| Compound | Space group | System | Theory | Result |
|---|---|---|---|---|
| orthorhombic CrFBr2 | Immm | keeping the CrFCl2 lattice | rev-vdW-DF2 | largest local magnetic moment (spin contribution) 2.817 μB; E_MCA (positive: easy axis, negative: easy plane) 0.024 meV/atom; magnetocrystalline anisotropy energy density (positive for an easy axis) 0.208 MJ/m³; atomic orbital magnetic moment (most magnetic element) -0.002 μB |
| Ag5Li3 | P4/mmm | at 6 GPa | r2SCAN meta-GGA | volumetric change -11.78 % |